crystal	space group	functional	density of states within about 0.4 eV of the Fermi energy [states/eV per atom]
Ag₄Au₂Cu	Immm, orthorhombic	DFT-HSE06	0.222